Calculated properties

At the DFT (r2SCAN) level, monoclinic Na2LiUS4 in P2/m shows a U 6d PDOS per atom integrated over occupied states of 2.7, a U 5f PDOS per atom integrated over occupied states of 2.8, a U 5f-band center vs. VBM (occupied states) of -0.84 eV, a S 3p PDOS per atom integrated over occupied states of 4.7 and a S 3p-band center vs. VBM (occupied states) of -1.83 eV.
At the r²SCAN+U+rVV10 level, rhombohedral Na2TlCrBr6 in R3 shows a depth of the other spin channel's band edge below the valence band maximum of 0.03 eV and a conduction band edge splitting ΔE_c between spin channels of 1.51 eV.